Calculated properties

PBE0-D3(BJ)//ωB97X-D3(BJ) run on the gas-phase dissociative ionization e⁻ + BHEt → BEt + H⁺ + 2 e⁻ (remark: not checked against measurements) finished: minimum energy thermochemically required for the reaction at 0 K = 17.01 eV
HSE06 hybrid DFT run on C dangling bond with three Si neighbors and an added H atom near the polar 4H-SiC/SiO2 interface in model 2, at a depth of 1.0 Å in 4H-SiC, measured from interface 2 between its C face (000-1) and SiO2 (remark: one site in one model; a lower structure may be missing; this method missed its lab check) finished: passivation energy E_pass vs. H2 molecules at E_F = E_v + E_g/2 of 4H-SiC (exothermic if negative) = -2.10 eV
r2SCAN meta-GGA run on non-crystalline InGaZnO4 formed by cooling at 3 kelvin per picosecond, In atom (neighbours O at 2.05, 2.11, 2.17, 2.18 and 2.25 Å; nearest metal Zn at 3.09 Å; 4.02 Å from the defect) at interstitial H (charge 0; as H on metal; nearest metals In at 2.0 Å, Ga at 2.1 Å, Ga at 2.7 Å, Ga at 2.7 Å and In at 2.8 Å) (remark: a learned potential made the glass; the structure isn't a minimum in HSE06; this method's Ga and In couplings were 30 to 70% too small in two measured radicals; the isotropic part lacks core polarization; this form is never the stable one in HSE06) finished: isotropic hyperfine parameter a for In-115 = -22.0 MHz, ¹¹⁵In hyperfine coupling tensor principal component (smallest in magnitude) = -20.9 MHz, ¹¹⁵In A-tensor principal value (middle by absolute value) = -22.3 MHz, largest-magnitude eigenvalue of the In-115 hyperfine matrix = -22.7 MHz
rev-vdW-DF2//PBE0-D3(BJ) run on gas-phase reaction AlCpI2 → AlCpI + I (remark: not checked against measurements) finished: enthalpy of reaction at 298 K = 288.2 kJ mol⁻¹